Simulation summary

compound & functional & remark & hopping diffusion barrier in the easiest direction [eV] & barrier for exchange with a surface atom [eV] \\
\hline
individual molybdenum adatom on a two-monolayer pseudomorphic cobalt film on Cu(100) & RPBE & not checked against measurements; functionals disagree on its spin; the added element's arrangement is assumed & 0.575 & 0.425 \\